Calculated properties

PBEsol run on orthorhombic In3S (space group #44) finished: computed E_gap = 0.00 eV
HSE06 run on rhombohedral Ga4CdSb4Se (space group #160), +0.8% isotropic strain within the (0001) plane finished: computed E_gap = 0.72 eV
HSE06 run on trigonal Bi2SrO6 (space group #162), at a pressure of 7.5 GPa finished: computed E_gap = 3.07 eV; vs measured: Bi2SrO6 (P-31m) at ambient pressure: optical gap = 1.93 eV (diffuse reflectance)
r2SCAN run on monoclinic AlCaCl5 (space group #15) (remark: doubtful) finished: CBM effective mass = 0.84 m_e
HSE06 run on trigonal Ni2Sn3 (space group #164) finished: density of electronic states g(E) within roughly 0.2 eV on either side of the Fermi level = 0.357 states/eV per atom
PET-OMat-S (machine-learned potential) run on tetragonal Ga3Co2Mn (space group #123) finished: lowest zone-center optical phonon frequency (negative if imaginary) = 101.7 1/cm
HSE06 run on hexagonal Ni7Pt (space group #187) (remark: doubtful: the cell isn't fully relaxed) finished: net magnetization = 0.83 μB/atom
r2SCAN run on tetragonal NiCaO2 (space group #123), at a pressure of 8 GPa (remark: doubtful: the average over energy may be far from the value at the Fermi level itself, and can even change the other way) finished: density of electronic states g(E) within roughly 0.2 eV on either side of the Fermi level = 0.433 states/eV per atom
PBEsol run on orthorhombic NiCo10Fe (space group #25), at a pressure of 10 GPa finished: volume per atom = 10.0 Å3/atom
r2SCAN run on Gd4PtHg2Ga (space group Pmmm), -2.25% uniaxial strain along [010] finished: density of electronic states g(E) within roughly 0.2 eV on either side of the Fermi level = 0.732 states/eV per atom, spin polarization P close to the Fermi level = 21.11 %, largest on-site spin moment = 7.215 μ_B, strain energy Es = 1.238 meV per atom, σ_uniaxial (tensile > 0) = -0.821 GPa
r2SCAN run on Ga2In4AsSb5 (space group Pmm2) finished: elastic Debye temperature θD = 225.1 K
PBEsol run on MgFePdPt (space group Pmma), Pmma order with 75% unlike pairs finished: net magnetization = 0.87 μB/atom
HSE06@PBE run on orthorhombic ordered Ta0.5Nb0.5N (space group #44), -2% isotropic strain within the (001) plane finished: computed lowest direct band-gap energy E_dir = 1.298 eV
HSE06+D3(BJ) run on trigonal Sn2VHfS8 (space group #156), ferromagnetic (0001) planes stacked antiferromagnetically finished: net magnetization = 0.00 μB/atom
MACE-MPA-0 (machine-learned potential) run on YMn2Al2 (space group I4/mmm) (remark: not the ground state) finished: C11 = 70.36 GPa, C12 = 70.48 GPa, C13 = 61.17 GPa, C33 = 118.2 GPa, C44 = 59.06 GPa
LDA run on tetragonal Cu2PuSi2 (space group #139) finished: heat of formation = -0.49 eV/atom